crystal; system; method; remark; ΔE_B(Ti 2p3/2) relative to the substrate line [eV]; initial-state contribution to the Ti 2p3/2 core-level shift relative to the substrate peak [eV]; relaxation contribution to the Ti 2p3/2 chemical shift with respect to the substrate peak [eV]
pristine (001) facet of C54-type TiSi2; "surface Ti atom (bonded to H and 8 Si, and to C of the adsorbate; level with the adsorbate-free surface's top heavy atom) beside intact adsorbed dicobalt hexacarbonyl tert-butylacetylene, coverage = 0.64/nm2"; r2SCAN ΔSCF on r2SCAN+rVV10 geometries; "its lab check passed, but had no case like this; the thin slab distorts; the surface is metastable, as it has a lower form; partly dissociated, with a bond stretched by over 18%"; 0.40; 0.53; -0.13